DFT results

## Ti6RuSi11 (P1), close pair
r2SCAN+D3(BJ)-ATM results
N(E) within ~0.4 eV of EF: 0.446 states/eV per atom

## Sr2Ga2Ge (C2/m), Sr_i^0, 30-atom cell
HSE12s results
N(E) within ~0.4 eV of EF: 0.300 states/eV per atom